First-principles data

* amorphous In-Zn oxide (In:Zn = 1:3), O atom (bonded to 1 In and 3 Zn; 3.27 Å from the defect) at an O vacancy with one H 3.5 Å away (charge -1; as H on metal; the missing O was bonded to 1 In and 3 Zn; the metals nearest to the vacant site are Zn at 1.5 Å, Zn at 2.0 Å, Zn at 2.1 Å, In at 2.1 Å and In at 3.5 Å): HSE06 on r2SCAN geometries (remark: such values missed their lab check; a learned potential made the glass; it may ionize in a larger cell; metals trap two of the electrons, and in HSE06 such forms are almost never as stable as charge +1) C_Q(¹⁷O) 3.02 MHz
* amorphous indium zinc oxide with an atomic In:Zn ratio of 2:1, O atom (bonded to 4 In; 3.41 Å from the defect) at an O vacancy holding two H (charge 0; as two H on metals; the missing O was bonded to 1 In and 2 Zn; nearest metals Zn at 2.0 Å, In at 2.1 Å, Zn at 2.3 Å, In at 3.4 Å and In at 3.4 Å): DFT (r2SCAN) (remark: not checked against measurements; a learned potential made the glass; with the core hole its sign may differ) O 1s BE shift (initial state only) vs. mean O BE of the defect-free film 0.37 eV, O 1s binding energy shift without final-state effects, relative to the same atom in the absence of the defect -0.20 eV
* Mo((CH3)3CN)2(N(CH3)2)2* → Mo((CH3)3CN)2(N(CH3)2)* + N(CH3)2* on Mo(110) at an Zn precoverage of 14.3 nm⁻², in-plane cell area 1.75 nm²: RPBE//rev-vdW-DF2 (remark: DFT didn't follow the whole path) energy of the activated complex relative to the reactant in the gas phase 2.10 eV
* α-Al2O3 in R-3c, Zn on Al's site next to a vacancy of Al, charge -1, spin 3/2, about C1 symmetry, nucleus: Zn with 6 O at 1.93 to 2.18 Å, part of the defect, 4.69 Å from the atom with the most spin: hybrid DFT (HSE06) (remark: the ground state is unsure; the isotropic part lacks core polarization) isotropic part of the zinc-67 hyperfine coupling -9.80 MHz, axial component (A∥ − A_iso)/2 of the ⁶⁷Zn hyperfine tensor 1.90 MHz
* gaseous SiH2(CF3), name: dihydrido(trifluoromethyl)silicon: G0W0@ωB97X-D3(BJ)//ωB97X-D3(BJ) (remark: not checked against measurements) BE of occupied level 1 (levels counted from the highest, degeneracies grouped) 9.7 eV, BE of occupied level 2 (levels counted from the highest, degeneracies grouped) 12.7 eV, BE of occupied level 3 (levels counted from the highest, degeneracies grouped) 13.5 eV, BE of occupied level 4 (levels counted from the highest, degeneracies grouped) 13.8 eV, BE of occupied level 5 (levels counted from the highest, degeneracies grouped) 15.2 eV, BE of occupied level 6 (levels counted from the highest, degeneracies grouped) 15.8 eV
* Ge(111) with a monolayer of H (one on each outermost Ge atom), etch step (*Ge)GeF3 → *GeF + GeF2(g) (GeF2 leaving; once the site has reacted with 2 HF), simulation cell of 1.25 nm²: r2SCAN+rVV10 (remark: so low a frequency is only rough) lower limit on the imaginary-mode frequency νi at the saddle point 88 cm-1
* hydroxylated (010) surface of β-Ga2O3 with OH densities of 5.8 nm⁻² (terminal) and 5.8 nm⁻² (bridging), C atom (in C6H18N3Ti; bonded to 3 H and N; one of 6 alike) of the adsorbed product of the step O-H* + Ti(NMe2)4 → O-Ti(NMe2)3* + HNMe2, areal coverage of 0.73 per square nanometer: r2SCAN on r2SCAN+rVV10 geometries (remark: the product may have lower forms) Bader effective charge of carbon in the ground state 0.40 e, final-state partial charge on C from Bader analysis, including the charge of the core hole -0.77 e, ΔN_Bader of the adsorbate (core-hole state minus ground state, overestimates charge transfer) 0.14, peak-to-peak variation of the initial-state carbon 1s shift among like atoms 0.69 eV
* amorphous Si3N4 with 4.3 NH2 and 4.3 NH per nm², etch step (*N)2(*NH)Si(NH2) + HF(g) + H2O(g) → (*N)(*NH)SiF(NH2) + *NH + H2O(g) (HF breaking the Si-N back bond (to *N), with H2O as the proton's relay), at the Si that starts bonded to N at 1.71, N at 1.71, N at 1.81 and N at 1.85 Å, whose 1.81 Å bond breaks, 1.16 nm² cell: r2SCAN+rVV10 (remark: one patch of a glass that a learned potential made; one site of one small amorphous model; the surface is metastable, as it has a lower form) highest occupied orbital energy of the initial slab on the absolute vacuum scale -4.52 eV, lowest unoccupied level of the slab relative to the vacuum level before reaction -0.78 eV